According to DFT (r2SCAN), monoclinic La2CrO6 (space group C2/c) (partner: Au(111), face: (2 0 -1)) has a work of adhesion to Au(111) by r2SCAN of 0.28 J/m².